DFT results

[GW (G₀W₀@r2SCAN)] MgAg2SnS4 (P-42m): theoretical minimum direct band gap = 1.776 eV
[DFT (PBEsol)] L12 TiAl3 (Pm-3m): mean density of states in a window of roughly ±0.2 eV centred on EF = 0.592 states/eV per atom, average Fermi velocity = 5.206 10⁵ m/s
[optB86b-vdW] PuSi2 (Cmmm) (remark: doubtful: it includes the strain energy of another functional's geometry): ΔHf = -0.60 eV/atom
[GLLB-SC] delafossite AgInO2 (R-3m): hole conductivity effective mass (directional harmonic mean) = 1.438 m₀
[DFT (PBEsol)] ZrMoN2 (P3m1): mean density of states in a window of roughly ±0.4 eV centred on EF = 0.542 states/eV per atom
[DFT (PBEsol)] ZnGeP2 (Pmn2_1): energy relative to the I-42d ordering = 60.92 meV atom⁻¹
[r2SCAN+SOC] InY2Pd3 (P4/mmm): theoretical energy gap = 0.00 eV
[rev-vdW-DF2] MnS2 (P-3m1), biaxially strained by +3.6% in the (0001) plane: orbital contribution to the magnetic moment of the most magnetic element = 0.002 μB, E_strain = 16.57 meV atom⁻¹, mean in-plane stress σ∥ (positive = tensile) = 4.629 GPa